Calculated properties

Within r2SCAN+rVV10, the W adatom on pseudomorphic 2 ML Cu/Ir(111) (remark: not checked against measurements; the adatom is metastable, as it's lower once it enters or rearranges the surface; it may sink or react before it hops; it's partly embedded in the top layer; the program warned about an electronic state; functionals disagree on its spin; the added element's arrangement is assumed) is found to have an exchange diffusion barrier with a surface atom of 0.112 eV. CH3O(ads) → CH3(ads) + O(ads) on C54-TiSi2(131) (Si/Ti termination, a < b < c) was studied in harmonic transition-state theory on optB88-vdW//rev-vdW-DF2 (remark: the same calculation in rev-vdW-DF2 missed its lab check on barriers), where its 200 °C forward rate constant, log10(k/s⁻¹) equals -2.5, its 300 °C forward rate constant, log10(k/s⁻¹) equals 0.1, its 400 °C forward rate constant, log10(k/s⁻¹) equals 1.9 and its log10 of the reverse rate coefficient in s⁻¹ per surface site at 300 °C, for unit coverages of the reacting species equals -8.8. The point defect Au_Ga in hexagonal GaN (charge 0, spin 1, about Cs symmetry, nucleus: Au with 4 N at 2.12 to 2.20 Å, part of the defect and with the most spin) was studied in r2SCAN on HSE06 geometries (remark: transition-metal guests' couplings missed their lab check; the ground state is unsure; the orbital term is left out, and may be large), where its A_iso(¹⁹⁷Au) equals -74.6 MHz and its gold-197 anisotropic hf parameter b (A∥ = a + 2b) equals -5.15 MHz. Within RPBE, nitrogen at the Σ17 (530)[001] symmetric tilt boundary of bcc W (one solute atom per 0.88 nm²) (remark: only its sign in r2SCAN was checked against measurements) is found to have a Rice-Wang change in work of separation per solute atom, solute at its most stable site on either fracture surface (negative if embrittling) of -1.41 eV. Within r2SCAN on HSE06 geometries, N on As's site next to S on As's site in zinc-blende GaAs in F-43m (charge 0, spin 1/2, about Cs symmetry, nucleus: Ga with 1 N at 2.08 Å, 2 As at 2.55 Å and 1 S at 2.72 Å, with the most spin) (remark: this charge is never the stable one; probably depends on the cell's size; the isotropic part lacks core polarization; in a test radical the isotropic part was over 25% off the all-electron value) is found to have an A_iso(⁶⁹Ga) of 2336 MHz and an axial hyperfine coupling constant b of ⁶⁹Ga (with A∥ = a + 2b) of 18.7 MHz. Within r2SCAN+rVV10 on rev-vdW-DF2 geometries, an ordered monolayer of the thiol C8H18S (R-SH → RS* + ½ H2, R = octyl) on bare Cu(110) (4.46 molecules per nm², 2 per cell) (remark: not checked against measurements; without the metal adatoms that real thiolates bind; a thicker slab binds a little more weakly) is found to have an average reaction energy per adsorbate (uncoated surface and gas as reference, negative = favourable) of -2.33 eV. Within RPBE + harmonic transition-state theory on rescaled r2SCAN geometries and vibrations, diffusion of interstitial B in Hf in P6_3/mmc, #194 (in the fastest direction, within the (001) plane, under 1 bar each of B2H6 and H2, as if the solution stayed dilute and no compound formed) (remark: the same calculation in r2SCAN missed its lab check on diffusivities; beyond the dilute limit, so only a formal value) is found to have a log₁₀ of the permeability Φ (atoms m⁻¹ s⁻¹) at 100 °C of 8.8, a log₁₀ of the permeability Φ (atoms m⁻¹ s⁻¹) at 400 °C of 17.4 and a log₁₀ of the permeability Φ (atoms m⁻¹ s⁻¹) at 800 °C of 21.6. Within hybrid DFT (HSE06), the point defect O_S in ordered GeSe0.25S0.75 in P-1, #2 (an ordered alloy, on the 2i site with 3 Ge neighbours at a mean 2.43 Å) is found to have a r_min(O–Ge), charge state q = 0 of 1.98 angstrom, an O off-site displacement, q = 0 of 0.51 angstrom, a r_min(O–Ge), charge state q = -2 of 1.83 angstrom and an O off-site displacement, q = -2 of 0.69 angstrom. The point defect Ba_In in bixbyite In2O3 (S6-symmetric In site, charge -1) was studied in DFT-PBEsol, where its interatomic separation r(Ba-O) for the 3 O atoms closest to Ba equals 2.49 angstrom and its d(Ba–O) for the 4th–6th nearest O atoms equals 2.59 angstrom. Within HSE06-D3(BJ)//r2SCAN+rVV10 with a CCSD(T) cluster correction, the etch step (*O)SiF3 + HF(g) + H2O(g) → *OH + H2O(g) + SiF4(g) (HF breaking the last Si-O back bond, with H2O as the proton's relay; once the site has reacted with 2 HF) on low quartz SiO2(10-10) with 7.6 vicinal silanols per square nanometre (1.31 nm² cell) (remark: r2SCAN+rVV10 missed its lab check on barriers; a higher saddle may lie on the way; a lower path may exist; the saddle covers only a later part of the step) is found to have a reaction barrier measured from the adsorbed initial state of 1.51 eV and an energy of the transition state with respect to the infinitely separated reactants of 0.39 eV. Within ωB97X-D3(BJ), the transition state of the gas-phase protolysis RhCl3 + CH3C(O)OH → Rh(CH3C(O)O)Cl2 + HCl (singlet path) is found to have a length of the forming H–Cl bond of 1.42 angstrom and a H–Cl Mayer bond order (forming bond) of 0.69. Within PBEsol on HSE06 geometries, Zn_Al–Hf_Al in alpha-Al2O3 (charge +1, spin 1/2, about C1 symmetry, nucleus: Zn with 6 O at 1.91 to 2.19 Å, part of the defect, 1.95 Å from the atom with the most spin) (remark: HSE06, which gave the structure, may spread the hole too far; the isotropic part lacks core polarization) is found to have an isotropic hyperfine coupling constant of ⁶⁷Zn of -27.5 MHz and a Zn-67 anisotropic HFCC A_dip (A∥ = A_iso + 2A_dip) of 13.6 MHz. The reaction Mg(dmae)* + Cl* → Mg vacancy + MgCl(dmae)(g) (dmae = 2-dimethylaminoethoxide) at a top Mg atom (originally bonded to 5 Cl) on MgCl2(10-14) (1.56 nm² cell) was studied in RPBE//r2SCAN+rVV10 (remark: not checked against measurements), where its energy to desorb the etch product equals 2.15 eV. a Si dangling bond back-bonded to three O atoms near the interface of SiO2 on Si0.5Ge0.5(001) strained to Si (3.6 Å into the amorphous SiO2 from interface 2, total charge 0, reaction: Si-H + H′2 → Si-H′ + HH′) was studied in hybrid DFT (HSE06) (remark: one path at one site in one model; an end point may not be fully relaxed; this method missed its lab check), where its reactant-state energy measured from the neutral passivated site and a gas-phase H2 molecule at infinite separation equals 0.37 eV, its energy of the activated complex (ref. charge-neutral passivated site alone and free H2) equals 2.71 eV and its energy of the reaction end point, taking the isolated charge-neutral passivated site plus H2(g) as zero equals 0.11 eV. the aqueous oxidation of the Si-Ge bond of SiH3-GeH3 (a cluster model of SiGe) by H2O2 with NH3 (3 further explicit waters, etchant at 1 mol/L, its parts already together, an alternative to the lowest path found, multistep oxidation) was studied in ωB97M-V/C-PCM//B3LYP-D4 (remark: this method missed its lab check; the vibrations don't confirm a saddle; ωB97M-V's barriers for Ge and SiGe are far above those from measured etch rates), where its overall free-energy barrier ΔG‡ (25 °C, largest climb from the reactants or any earlier minimum) equals 98.5 kJ/mol. The open step along [1-100] on the (0001) surface of Ti in P63/mmc (unreconstructed, one layer high, from the vicinal (1 1 -2 11) surface with terraces 8.0 Å wide, mean of two alternating steps) was studied in RPBE on rescaled PBEsol geometries (remark: such dipoles came out smaller than the few measured ones), where its electric dipole moment of one repeat length of step (positive for work function change ΔΦ < 0) equals 0.745 D. Mo replacing Si at an edge-type threading dislocation with an a-type Burgers vector in SiC in P6_3mc, #186 (4H polytype, Burgers vector 1/3⟨11-20⟩, line along [0001], glide plane (1-100), lowest core structure found, one defect per 10.1 Å of line) was studied in DFT (r2SCAN) (remark: this method missed its lab check in Si; may not be converged with the cell's size; a better reconstructed core would probably bind less), where its defect–dislocation interaction energy, attraction counted as positive, Fermi energy 0.69 eV above the valence band edge equals 3.55 eV and its defect–dislocation interaction energy, attraction counted as positive, Fermi energy 1.38 eV above the valence band edge equals 3.90 eV. *CH3CH2I → *CH3CHI + *H on CH2CHCH2*-precovered Rh(111), 3.0 CH2CHCH2* nm⁻² (1.01 nm² cell) was studied in harmonic transition-state theory on optB88-vdW//rev-vdW-DF2 (remark: the same calculation in rev-vdW-DF2 missed its lab check on clean surfaces' barriers; the layer rearranges into a higher form than its reference, and a lower one may exist; an adsorbed state may be short-lived; the barrier may be too high, as the path starts above the reactants' lowest state), where its log10 of the reverse rate coefficient in s⁻¹ per surface site at 300 °C, for unit coverages of the reacting species equals 8.7. intralayer interstitial Mn in free-standing monolayer MoSe2 (2H phase) was studied in rev-vdW-DF2, where its equilibrium charge state at midgap equals 0.00 e. Diffusion of interstitial Ar in ZrSi2 in Cmcm, #63 (at rest Ar takes a site of Si and pushes that atom out, in the slowest direction, along [010]) was studied in r2SCAN + harmonic transition-state theory (remark: not checked against measurements; the small cell strains the saddle, raising its energy; one saddle of the network is mostly a move of host atoms, with an assumed prefactor; most of the impurity would be trapped at vacancies, so a measured diffusivity would be lower; reaching this path from the most stable site may cost more), where its log10 diffusivity (m²/s, T = 100 °C) equals -57.1, its log10 diffusivity (m²/s, T = 400 °C) equals -34.6, its log10 diffusivity (m²/s, T = 800 °C) equals -24.2, its diffusion activation energy Q (from the slope of the Arrhenius plot at 400 °C) equals 3.74 eV and its log₁₀[D₀/(m² s⁻¹)] at 400 °C equals -6.6. Within DFT-PBEsol, Ir diffusion along the Rh(111)/Al-terminated α-Al2O3(0001) coincidence interface (matched at 3:1 surface cells, rotated by 30°, Al2O3 strained by -2.2% and -2.2%) (remark: the same calculation in r2SCAN missed its lab check; an idealized interface; the cell's two interfaces act on each other across the thin layer) is found to have an energy of Ir in the substitutional position above its ground-state configuration there of 0.00 eV and an excess energy of the Ir_Rh–V_Rh defect complex over the most favorable Ir state there of 0.75 eV. Within r2SCAN ΔSCF, a hydroxyl's O at interstitial H (charge +1) in amorphous InGaZnO4 (cooled at 270 K/ps) (remark: a learned potential made the glass; some sites include a lasting rearrangement of the glass) is found to have an intersite spread in the chemical shift of the O 1s photoelectron binding energy (1σ, 36 sites) of 0.47 eV. The etch step CH2F2(g) → CH2F (on 1 Si) + F (on 1 Si) (CH2F2 breaking its C-F bond) on bare Si(111)-(2×2) with adatoms and rest atoms (1.54 nm² cell) was studied in RPBE//r2SCAN+rVV10 (remark: not checked against measurements), where its adsorption energy before reaction (negative if bound) equals 0.08 eV and its energy of the product relative to the separated reactants equals -2.66 eV. Within HSE06 on r2SCAN+rVV10 geometries, antipolar orthorhombic (Pbca) ZrO2 with Ga on 6.25% of the cation sites and compensating vacancies on 1.56% of the O sites (clamped to the polar phase's (001) plane at -2% biaxial strain, in its own lowest orientation, one quasi-random Zr30Ga2O63 cell) (remark: not checked against measurements) is found to have a total energy relative to the ferroelectric orthorhombic (Pca2_1) film of -13.8 meV per formula unit.